Simulation summary

Crystal  Symmetry  System  Method  Remark  Result
hexagonal close-packed Mg  -  silver at a substitutional site, 1 in 36  r²SCAN  -  density of states within about 0.4 eV of the Fermi level 0.350 states/eV per atom
tetragonal NbNi2(001) slab  I4/mmm, #139  3.9 Å film  MS1  -  density of states within about 0.2 eV of the Fermi level 1.314 states/eV per atom
V2Sn2S3Se5  -  neutral sulfur monovacancy (site 2 of 3) in a sheet, 36-atom cell  r²SCAN  -  height between the outermost atoms 3.432 Å; mean outward shift of the defect site's first shell of neighbours 0.547 Å; largest shift of a host atom 0.577 Å
trigonal Ca3Cu2Zn2Sb4  P-3m1, #164  cadmium substituting for zinc, 1 in 6  r²SCAN  -  substitution energy 0.07 eV
2H-CuAlO2  P63/mmc  Fe substituting for Al, 1 in 8  r²SCAN  -  substitution energy 4.59 eV
Ruddlesden-Popper SrGd2Al2O7  -  neutral gadolinium on the strontium site, 48-atom cell, from the pure elements  PBEsol  -  formation energy 0.15 eV
orthorhombic V2WCr3(100) slab  Cmmm, #65  4.1 Å film  r²SCAN  -  surface energy 3.33 J/m2
trigonal RuNi3Cu2(11-20) slab  P3m1, #156  6.3 Å film  PBEsol  -  net magnetic moment 0.35 μB/atom
tetragonal FePt2(001) slab  I4/mmm, #139  17.0 Å film  MS-B86bl  doubtful: it includes the strain energy of another functional's geometry  surface energy 1.67 J/m2
tetragonal W2Al5  P4/mbm, #127  -  HISS  -  density of states within about 0.4 eV of the Fermi level 0.325 states/eV per atom
UReB3  P63/mmc  -  TM  -  density of states within about 0.4 eV of the Fermi level 0.755 states/eV per atom
FrAlGe  P4/nmm  (100) surface, 10.8 Å film  PET-MAD-S 1.6 (machine-learned potential)  -  surface energy 0.34 J/m2
tetragonal TiVAl2  I4/mmm, #139  neutral aluminum monovacancy, 36-atom cell, from the pure elements  PET-OMat-S (machine-learned potential)  -  formation energy 2.59 eV
tetragonal Li2TlGaSe4  I-4, #82  neutral gallium on the thallium site, 64-atom cell  HSE06  -  mean outward shift of the defect site's first shell of neighbours -0.219 Å; largest shift of a host atom 0.221 Å
monoclinic Mg2Au4Sn  C2/m, #12  neutral gold monovacancy (next to 8 Au and 6 Mg), 42-atom cell  HISS  -  density of states within about 0.4 eV of the Fermi level 0.244 states/eV per atom
orthorhombic TiAl  Pmma, #51  hafnium substituting for titanium (next to 6 Al and 6 Ti), 1 in 16  r²SCAN  -  density of states within about 0.4 eV of the Fermi level 0.924 states/eV per atom
cubic Cs2ThCl6(111) slab  Fm-3m, #225  6.2 Å film  HSE06  -  ionization energy 8.03 eV
monoclinic WMoS2Te2  P2/m, #10  free-standing 2D crystal, 1 layer  HISS  -  theoretical band gap 1.81 eV
monoclinic ordered Hf0.75Zr0.25Se3  Cm, #8  -  HSE06+D3  -  energy of mixing from HfSe3 and ZrSe3 in the P21/m structure 0.447 meV/atom
Ta3Ge2  P4/mbm  -  r²SCAN  -  formation energy -0.32 eV/atom
monoclinic Fe2Pd5(001) slab  C2/c, #15  3.5 Å film  HSE06  -  work function 4.32 eV
monoclinic TiS3  P21/m, #11  germanium substituting for sulfur (site 2 of 3), 1 in 24  SevenNet-l3i5 (machine-learned potential)  doubtful: it includes the strain energy of another functional's geometry  substitution energy 0.80 eV
Ca2AgIn  Fm-3m  Au substituting for Ag, 1 in 8  r²SCAN  -  substitution energy -0.90 eV
La3RhZn3SnGe  P-6  -  PBEsol  -  formation energy -0.64 eV/atom